{"formula": "BN (boron nitride)", "sg": "F-43m", "case": "ε = +2.4% along [110], all other strain components zero", "xc": "LDA", "hole effective mass (harmonic mean over directions) [m0]": 0.581, "strain-induced change in total energy [meV per atom]": 9.561, "uniaxial stress (tension positive) [GPa]": 21.61}